formula; case; method; remark; thermochemical threshold at 0 K [eV]
gas-phase ion-pair formation e⁻ + TiF3(NMe2) → TiF3⁻ + NMe2⁺ (rearranged) + e⁻; -; PBE0-D3(BJ)//ωB97X-D3(BJ); not checked against measurements; 8.07
gas-phase ion-pair formation e⁻ + Co(MeCp)H → CoH⁺ + MeCp⁻ + e⁻; -; CCSD(T)//ωB97X-D3(BJ); not checked against measurements; 9.87
gas-phase ion-pair formation e⁻ + Zr(SiH3)(NMe2)3 → Zr(SiH3)(NMe2)2⁻ + NMe2⁺ (rearranged) + e⁻; -; ωB97M-V//ωB97X-D3(BJ); not checked against measurements; 9.23
gas-phase e⁻ + PCl2(hmds) → [PCl2]⁺ + hmds + 2 e⁻ (dissociative electron-impact ionization); hmds: bis(trimethylsilyl)amido; B2GP-PLYP-D3(BJ)//ωB97X-D3(BJ); not checked against measurements; 12.34
gas-phase dissociative electron attachment e⁻ + InCl2(iPr-amd) → InCl(iPr-amd)⁻ + Cl; iPr-amd: N,N'-diisopropylacetamidinato; ωB97M-V//ωB97X-D3(BJ); not checked against measurements; 1.88
the gas-phase dissociative electron attachment e⁻ + BCl2(Me-amd) → BCl2⁻ + Me-amd; Me-amd: N,N'-dimethylacetamidinato; CCSD(T)//ωB97X-D3(BJ); not checked against measurements; 3.92
gas-phase ion-pair formation e⁻ + SiEt4 → SiEt3⁺ + C2H5⁻ + e⁻; -; CCSD(T)//ωB97X-D3(BJ); not checked against measurements; 10.06
the gas-phase dissociative ionization e⁻ + Co(NH2)(iPr-amd) → Co(iPr-amd) + NH2⁺ + 2 e⁻; iPr-amd: N,N'-diisopropylacetamidinato; PBE0-D3(BJ)//ωB97X-D3(BJ); not checked against measurements; 14.74
gas-phase dissociative ionization e⁻ + Nb(O)Et3 → Nb(O)Et2 + C2H5⁺ + 2 e⁻; -; PBE0-D3(BJ)//ωB97X-D3(BJ); not checked against measurements; 10.75
dissociative (e,2e) ionization of gas-phase Cr(CO)4(PF3) to CO⁺ and neutral Cr(CO)3(PF3); -; ωB97M-V//ωB97X-D3(BJ); not checked against measurements; 15.82
the gas-phase dissociative electron attachment e⁻ + TePhCl → TePh⁻ + Cl; -; CCSD(T)//ωB97X-D3(BJ); not checked against measurements; 0.45
the gas-phase dissociative electron attachment e⁻ + ScCl3(NMe3) → ScCl2(NMe3) + Cl⁻; -; B2GP-PLYP-D3(BJ)//ωB97X-D3(BJ); not checked against measurements; 2.00
the gas-phase dissociative ionization e⁻ + LaCl2(NEt2) → LaCl(NEt2)⁺ (rearranged) + Cl + 2 e⁻; -; PBE0-D3(BJ)//ωB97X-D3(BJ); not checked against measurements; 10.29
gas-phase dissociative ionization e⁻ + Cr(CO)5(SMe2) → Cr(CO)5⁺ + Me2S + 2 e⁻; -; PBE0-D3(BJ)//ωB97X-D3(BJ); "not checked against measurements; the double hybrid and the other functionals disagree; a ground state's spin is unsure"; 9.45
gas-phase DEA reaction TiCl4(AsH3) + e⁻ → TiCl3(AsH3)⁻ + Cl; -; CCSD(T)//ωB97X-D3(BJ); "not checked against measurements; a large triples correction"; 1.64
gas-phase dissociative electron attachment e⁻ + LaCl3(NCMe) → LaCl2(NCMe)⁻ + Cl; NCMe: acetonitrile; CCSD(T)//ωB97X-D3(BJ); "not checked against measurements; a species has a lower, rearranged form"; 3.12